Task: estimate the r²SCAN+rVV10 result for monoclinic LaGeSe3 (P21/c).
Answer: density 5.60 g/cm³, ΔE vs. competing phases 1 meV/atom and cohesion energy 4.61 eV per atom

Task: estimate the r²SCAN+rVV10 result for rhombohedral ordered Mg0.8Zn0.2Se (R3m).
Answer: density 3.67 g/cm³, ΔE vs. competing phases 26 meV/atom and cohesion energy 3.56 eV per atom

Q: What does r²SCAN+rVV10 give for ThBe2 (P6/mmm)?
A: The density is 7.76 g/cm³, the ΔE vs. competing phases is 250 meV/atom, the cohesion energy is 4.58 eV per atom and the D(E_F) is 0.92 per eV per atom.

In experiments on ZrW2O8 (cubic, ordered, P213), the density is 5.0345 g/cm³ (0.3 K).
Q: What does optB86b-vdW give for ZrW2O8 (C2/m)?
A: The density is 6.01 g/cm³ and the ΔE vs. competing phases is 58 meV/atom.